Si₃Ge₂Sn in No. 156, (0001) in-plane biaxial strain of -0.5%; GFN1-xTB (tight binding); total energy per atom referenced to zero strain 0.538 meV atom⁻¹; mean in-plane stress σ_∥ (positive = tensile) -0.683 GPa
Nb₃CN₂ in No. 12, uniaxial strain ε = +1.2% along [001]; PET-MAD-S 1.6 (machine-learned potential); total energy per atom referenced to zero strain 1.540 meV atom⁻¹; stress along the uniaxial loading direction (positive for tension) 3.642 GPa
L21 Ni₂MnGe, uniaxial strain ε = -3% along [001]; PET-OMat-S (machine-learned potential); total energy per atom referenced to zero strain -0.481 meV atom⁻¹; stress along the uniaxial loading direction (positive for tension) 0.322 GPa
high quartz (SiO₂), +3% equibiaxial strain in (112̄0), other strain components zero; PET-OMAD-S (machine-learned potential); total energy per atom referenced to zero strain 22.82 meV atom⁻¹; mean in-plane stress σ_∥ (positive = tensile) 8.414 GPa
Ni₂PdPtGe₄ in No. 6, (001) in-plane biaxial strain of -1%; PET-OMat-S (machine-learned potential); total energy per atom referenced to zero strain 1.640 meV atom⁻¹; mean in-plane stress σ_∥ (positive = tensile) -1.726 GPa
Ga₄Sb₃As in No. 215, uniaxial strain ε = +1% along [001]; SevenNet-l3i5 (machine-learned potential); total energy per atom referenced to zero strain 0.341 meV atom⁻¹; stress along the uniaxial loading direction (positive for tension) 0.394 GPa
GaIn₃Se₃S in No. 156, (0001) in-plane biaxial strain of -1%; PET-MAD-S 1.6+D3(BJ) (machine-learned potential); total energy per atom referenced to zero strain 1.673 meV atom⁻¹; mean in-plane stress σ_∥ (positive = tensile) -1.002 GPa
4H-Ge, +2.4% equibiaxial strain in (0001), other strain components zero; Tersoff (force field); total energy per atom referenced to zero strain 15.06 meV atom⁻¹; mean in-plane stress σ_∥ (positive = tensile) 4.206 GPa